{"formula": "the second intermediate in the aqueous cleavage of the Si-N bond of SiF3-N(SiH3)2 (a cluster model of silicon nitride) by acid hydrolysis with H3O⁺", "case": "2 further explicit waters, etchant at 1 mol/L, associative path; at this point: adduct", "xc": "ωB97M-V/SMD//B3LYP-D4", "WBI(Si–N_leaving)": 0.54, "IAO partial charge of the central Si [e]": 2.01, "IAO partial charge of the leaving nitrogen atom [e]": -1.10, "new-bond Si–O Wiberg index": 0.62}
{"formula": "clean wurtzite ZnO(10-10) surface", "case": "reaction GaMe3 → GaMe2* + Me* (dissociative adsorption), A = 1.34 nm² per surface cell", "xc": "r²SCAN+rVV10", "remark": "this method missed its lab check on barriers; a lower path may exist", "surface reaction barrier from the adsorbed reactant, E_act [eV]": 0.49, "ETS − E(separated reactants) [eV]": -1.29, "activation energy of the reverse reaction [eV]": 0.56}
{"formula": "reaction AlH3(N(CH3)3)* → AlH2(N(CH3)3)* + H* on Rh(111) precovered with 2.5 Me-amd per nm²", "case": "1.57 nm² cell, Me-amd: N,N'-dimethylacetamidinate", "xc": "r²SCAN+rVV10//rev-vdW-DF2", "remark": "the same calculation in rev-vdW-DF2 missed its lab check on clean surfaces' barriers; the slab's lower magnetic state isn't used; the clean surface's cell may differ in width", "transition-state destabilization relative to the clean surface, both energies referenced to the gas (positive = less stable) [eV]": 0.89}
{"formula": "gas-phase protolysis ScCp2Cl + N2H4 → Sc(NH2NH)CpCl + CpH", "xc": "ωB97X-D3(BJ)", "length of the new scandium–nitrogen bond in the first reaction product [angstrom]": 1.98, "Mayer bond order (MBO) of the newly formed Sc–N bond in the first product": 1.25, "Hirshfeld partial charge on the Sc atom of the first product [e]": 0.50, "distance between the newly bonded H and C atoms in the second product [angstrom]": 1.11, "MBO of the newly formed H–C bond in product 2": 0.92}